Calculations on the reaction Ni(CH2CHCH2)(Cp)* → Ni(CH2CHCH2)* + (Cp)* on Ni/Si-terminated NiSi(010) (axes b < a < c) with rev-vdW-DF2 (remark: this method puts whole depositions too far uphill) yield an energy change of the surface reaction, each species adsorbed on its own of -2.29 eV.
With optB88-vdW//rev-vdW-DF2, we obtain for H–H bond cleavage (H$_{2}$* → 2 H*) on Ru(10$\bar{1}$5) at a Cp precoverage of 2.4 per nm² (surface cell area 1.69 nm²) (remark: not checked against measurements; the search may have missed a lower arrangement of the layer) an energy change of the surface reaction, each species adsorbed on its own of -0.62 eV.
Calculations on CH$_{2}$CF$_{2}$(ads) → CHCF$_{2}$(ads) + H(ads) on the Ir(111) surface with optB88-vdW//rev-vdW-DF2 (remark: not checked against measurements) yield an energy change of the surface reaction, each species adsorbed on its own of -0.06 eV.
Calculations on *SiBr$_{2}$I → *SiBrI + *Br on NbSi$_{2}$(10$\bar{1}$2) (Si-terminated) with r²SCAN+rVV10//rev-vdW-DF2 (remark: not checked against measurements) yield an energy change of the surface reaction, each species adsorbed on its own of -0.53 eV.
Calculations on the elementary step MoO(NH$_{3}$)(OH)* → MoO(H$_{2}$O)(NH$_{2}$)* on β-Mo$_{2}$N(001) with Mo/N termination with rev-vdW-DF2 (remark: this method puts whole depositions too far uphill) yield an energy change of the surface reaction, each species adsorbed on its own of 0.44 eV.
Calculations on WO$_{2}$F(ads) → WO$_{2}$(ads) + F(ads) on the W(110) surface with rev-vdW-DF2 (remark: this method puts whole depositions too far uphill) yield an energy change of the surface reaction, each species adsorbed on its own of 0.14 eV.
With r²SCAN+rVV10//rev-vdW-DF2, we obtain for the Langmuir–Hinshelwood step H$_{2}$* + Cl* → HCl* + H* on the (111) surface of Rh precovered with 4.0 Cl per nm² (surface cell area 1.01 nm²) (remark: not checked against measurements; an adsorbed state may be short-lived; the slab's lower magnetic state isn't used) an energy change of the surface reaction, each species adsorbed on its own of 0.77 eV.
With rev-vdW-DF2, we obtain for the reaction SiH2Cl2* → SiHCl2* + H* on Si-terminated CoSi2(111) precovered with 6.3 CH2CHCH2 per nm² (surface cell area 1.12 nm²) (remark: not checked against measurements; the surface itself rearranges; an adsorbed state may be short-lived; the search may have missed a lower arrangement of the layer) an energy change of the surface reaction, each species adsorbed on its own of 1.37 eV.
Calculations on CH$_{2}$C* + O* → CHC* + OH* on Cu(111) with RPBE//rev-vdW-DF2 (remark: not checked against measurements) yield an energy change of the surface reaction, each species adsorbed on its own of -0.07 eV.
Calculations on the reaction O-H* + SiH3Cl → O-SiH2Cl* + H2 on amorphous SiO2 with 4.1 OH per nm² (1.45 nm² cell) with HSE06-D3(BJ)//r²SCAN+rVV10 (remark: not checked against measurements; one patch of a glass that a learned potential made; the slab has a lower form) yield a ΔE, separated reactants → adsorbed products of -0.92 eV, a net reaction energy with reactants and products at infinite separation of -0.85 eV, a reaction energy between isolated reactants and isolated products, surface annealed of -1.05 eV and an E$_{des}$ of the gaseous product of 0.07 eV.
Calculations on the reaction cyclo[C(CHC)CHCHCHCH]* → cyclo[C(CC)CHCHCHCH]* + H* on Mo(110) with RPBE//rev-vdW-DF2 (remark: not checked against measurements) yield an energy change of the surface reaction, each species adsorbed on its own of -0.15 eV.
With ωB97M-V//r²SCAN+rVV10, we obtain for the reaction OH* + MeSO3H → O3SMe* + H2O (surface group's replacement) on hydroxylated hexagonal La2O3(0001), with 10.0 OH per nm² (1.20 nm² cell) (remark: not checked against measurements) an E$_{rxn}$ at the most stable site found (separated products vs. separated reactants) of -1.84 eV.
With RPBE//rev-vdW-DF2, we obtain for the reaction SiF2* → SiF* + F* on Ru/Si-terminated CsCl-type RuSi(110) (remark: not checked against measurements) an energy change of the surface reaction, each species adsorbed on its own of 0.76 eV.
With RPBE//r²SCAN+rVV10, we obtain for the reaction O-H* + HfBr4 → O-HfBr3* + HBr (first ligand exchange) on monoclinic HfO$_{2}$($\bar{1}$11) ALD starting surface with 2.3 terminal hydroxyls and 2.3 bridging hydroxyls (OH) per nm² (1.31 nm² surface cell) (remark: not checked against measurements; other bonds change too) a net reaction energy including product desorption, from separated reactants to separated products of -0.11 eV, a reaction energy to the adsorbed product state, referenced to the separated reactants, before desorption of -0.08 eV and a desorption energy of the gas-phase product of -0.04 eV.
Calculations on the reaction MoO2Cl* → MoOCl* + O* on Mo/Si-terminated tetragonal MoSi2(110) with r²SCAN+rVV10//rev-vdW-DF2 (remark: this method puts whole depositions too far uphill) yield an energy change of the surface reaction, each species adsorbed on its own of -0.49 eV.
With RPBE//rev-vdW-DF2, we obtain for CH$_{3}$N(ads) → CH$_{2}$N(ads) + H(ads) on the Ni(111) surface (remark: not checked against measurements) an energy change of the surface reaction, each species adsorbed on its own of 0.31 eV.
Calculations on the reaction O-H* + (O)2Hf(NEtMe)2* → (O)3Hf(NEtMe)* + HNEtMe (later ligand exchange; following O-H* + Hf(NEtMe)4 → O-Hf(NEtMe)3* + HNEtMe and then O-H* + O-Hf(NEtMe)3* → (O)2Hf(NEtMe)2* + HNEtMe; the grafted Hf is bonded to two O and one OH of the surface) on hydroxylated α-Al$_{2}$O$_{3}$(0001) surface (15.3 bridging OH nm⁻²) (1.37 nm² surface cell) with r²SCAN+rVV10 (remark: not checked against measurements) yield an energy of reaction to the separated products of 0.10 eV, a reaction energy ΔE before by-product desorption, products adsorbed of -0.91 eV and a desorption energy of the gas-phase product of 1.00 eV.
With optB88-vdW//r²SCAN+rVV10, we obtain for the reaction MoCl5 → MoCl4* + Cl* at a full inhibitor layer of ethanol (bound by EtOH + OH* → C2H5O* + H2O; 4.7 per nm²), less one molecule per cell, on a-Ta$_{2}$O$_{5}$ (4.7 OH/nm²) (1.27 nm² supercell) (remark: not checked against measurements; one patch of a glass that a learned potential made; other bonds change too; the slab has a lower form) a ΔE, separated reactants → adsorbed products of -0.34 eV.
Calculations on *CH$_{2}$CHC → *CHCHC + *H on Al$_{3}$Ti(110) (Al-terminated) with RPBE//rev-vdW-DF2 (remark: not checked against measurements) yield an energy change of the surface reaction, each species adsorbed on its own of 0.41 eV.
Calculations on the reaction Ta((CH3)3CNH)(NH)* → Ta((CH3)3CN)(NH)* + H* on N-terminated ε-TaN(10-11) with optB88-vdW//rev-vdW-DF2 (remark: this method puts whole depositions too far uphill) yield an energy change of the surface reaction, each species adsorbed on its own of -0.85 eV.
Calculations on CH$_{3}$CH$_{2}$CH* ⟶ CH$_{3}$CH$_{2}$C* + H* at the Al-terminated (110) facet of γ-phase TiAl with rev-vdW-DF2 (remark: not checked against measurements) yield an energy change of the surface reaction, each species adsorbed on its own of -0.39 eV.
With HSE06-D3(BJ)//r²SCAN+rVV10, we obtain for the reaction Mo(CO)5* + H2 → Mo(CO)4(H2)* + CO on β-Si3N4(0001) with 6.0 OH and 6.0 NH per nm², carrying the product of Mo(CO)6 → Mo(CO)5* + CO (1.50 nm² supercell) (remark: not checked against measurements; the slab has a lower form) a ΔE, separated reactants → adsorbed products of 0.68 eV, a net reaction energy with reactants and products at infinite separation of 0.91 eV and an E$_{des}$ of the gaseous product of 0.24 eV.
Calculations on the reaction Si-O + H2O → Si-OH + H-O of one molecule with one Si-O bond in a-Hf$_{2}$Si$_{2}$O$_{5}$N$_{2}$ (single typical site: bond length 1.59 Å, Si under attack with 3 O and 1 N neighbors, departing O with 2 Si neighbors and a bond angle of 171°) with rev-vdW-DF2 on r²SCAN+rVV10 geometries (remark: the same calculation in r2SCAN+rVV10 missed its lab check on reaction energies; a learned potential made the glass; other bonds change too; the search is unsure in glasses with a metal; the attacked bond doesn't fully break) yield a reaction energy relative to the gas-phase molecule and the pristine glass (negative = exothermic) of 0.74 eV.
With r²SCAN+rVV10, we obtain for the reaction Sb (adatom) + P (top layer) → Sb (top layer) + P (adatom) (an adatom's exchange into the top layer) on bare InP(110) surface (1.47 nm² surface cell) (remark: not checked against measurements) an energy of the products relative to the reactants of 0.73 eV.
With rev-vdW-DF2, we obtain for the reaction H2* + I* → HI* + H* on Si-terminated TiSi(210) (axes b < c < a) (remark: not checked against measurements) an energy change of the surface reaction, each species adsorbed on its own of 1.05 eV.
Calculations on the etch step (*Ge)2(*GeH)SiH + F2(g) → (*Ge)2SiHF + *GeHF (F2 breaking the Si-Ge dimer bond; Ge in place of three of the site's Si neighbours) on Si(100)-(2×1), with one H on each dimer atom (1.18 nm² cell) with RPBE//r²SCAN+rVV10 (remark: not checked against measurements) yield a reaction energy relative to the separated reactants of -6.16 eV and a reaction energy ΔE = E(product) − E(separated reactants), most favorable site found of -6.28 eV.
With RPBE//rev-vdW-DF2, we obtain for the reaction Al(C2H5)(MeCp)* → Al(MeCp)* + C2H5* on Al/Sc-terminated Al3Sc(111) (remark: this method puts whole depositions too far uphill) an energy change of the surface reaction, each species adsorbed on its own of -0.41 eV.
With optB88-vdW//rev-vdW-DF2, we obtain for *SiCl$_{3}$N(CH$_{3}$)$_{2}$ → *SiCl$_{2}$N(CH$_{3}$)$_{2}$ + *Cl on TaSi$_{2}$(10$\bar{1}$2) (Si-terminated) (remark: not checked against measurements) an energy change of the surface reaction, each species adsorbed on its own of -1.28 eV.
With r²SCAN+rVV10//rev-vdW-DF2, we obtain for the reaction Ni(EtCp)* → Ni(cyclo[C(CHCH3)CHCHCHCH])* + H* on Al/Ni-terminated NiAl(110) (remark: this method puts whole depositions too far uphill) an energy change of the surface reaction, each species adsorbed on its own of 0.63 eV.
With rev-vdW-DF2, we obtain for CH$_{2}$CO(ads) → CH$_{2}$C(ads) + O(ads) on the Co(0001) surface (remark: not checked against measurements) an energy change of the surface reaction, each species adsorbed on its own of -0.74 eV.
Calculations on the etch step HBr(g) → Br (on 1 Sn) + H (on 1 O) (HBr splitting its H-Br bond, starting over Sn and O) on bare rutile SnO2(110) (1.29 nm² cell) with r²SCAN+rVV10 (remark: not checked against measurements; sensitive to the slab's thickness) yield a product energy relative to the separated reactants of -2.62 eV.
With r²SCAN+rVV10, we obtain for the reaction OH* + Hacac → acac* + H2O (Hacac = acetylacetone (enol)) on a-WO$_{3}$ surface (4.1 OH nm⁻²) representing the native oxide of tungsten (1.46 nm² supercell) (remark: not checked against measurements; one patch of a glass that a learned potential made; other bonds change too) a ΔE, separated reactants → adsorbed products of -0.03 eV, a net reaction energy with reactants and products at infinite separation of 0.74 eV and an E$_{des}$ of the gaseous product of 0.77 eV.